NaNdO2 (I41/amd), ion: H, by: interstitial, directions: 3 by a learned potential (on structures that it relaxed and DFT didn't) => MLFF-predicted migration energy Em for 3D diffusion of H_i 0.98 eV
In2Mo3O10W2 (P-1) by r2SCAN meta-GGA (remark: with spin-orbit coupling) => formation energy with respect to competing phases 123 meV atom⁻¹
CaPbSn2O6 (Pmc21) by HSE06 hybrid DFT => cell volume per atom 12.9 Å3/atom
Au2MgTm (Fm-3m) by r2SCAN meta-GGA => shear elastic modulus 29 GPa, modulus of elasticity 79 GPa
Co4NNbTe4 (I4/m) by r2SCAN meta-GGA => maximum on-site magnetic moment 1.59 μ_B, μ_0M_s 0.00 T, absolute DOS spin polarization at EF 0.00 %, magnetic energy difference ΔE = E_other − EFM (lowest-energy other order) -39 meV per magnetic atom
RhHfF7 (P21/c) by r2SCAN meta-GGA => shear elastic modulus 52 GPa, modulus of elasticity 128 GPa
Si4Ti3Zr2 (P41212) by r2SCAN meta-GGA => B0 153 GPa
(100) Cu3Te4Ti surface (P-43m) by RPBE (remark: on (100), next to Te and Ti) => RPBE energy barrier for dissociative chemisorption of H2(g) 0.74 eV, RPBE energy barrier for H2 dissociation from the molecularly adsorbed state 0.99 eV, ETS for H2 dissociation in RPBE 0.74 eV
Be2LaPt3 (Imm2) by r2SCAN meta-GGA => cell volume per atom 16.0 Å3/atom
(10-10) hcp Fe surface by r2SCAN meta-GGA => specific surface energy 1.52 J/m2; vs measured: Fe (Im-3m): mean surface energy 2 J/m² (rounded value)
AgNb3O10Pb2 (Cm) by HSEsol => heat of formation -2.18 eV atom⁻¹
Cu6O8Pt (C2/m) by r2SCAN meta-GGA => crystal density 6.95 g cm⁻³, formation energy with respect to competing phases 44 meV atom⁻¹, E_coh 4.15 eV atom⁻¹, density of states at the Fermi level 0.31 per eV per atom
NbV7F16 (Immm), (010) surface, slab: large by the study of adsorption in HSE06 (starting from r2SCAN's structures) => E_ads(H) from HSE06 -0.51 eV
Ta2Os4IrGeB2 (P4/mbm), (110) surface by r2SCAN meta-GGA => work function φ 4.70 eV
(10-14) AgAs2Si3Y4 surface (R-3m) by r2SCAN meta-GGA => specific surface energy 1.17 J/m2
Ba7BiCu2 (P3m1) by r2SCAN+rVV10 => cell volume per atom 51.4 Å3/atom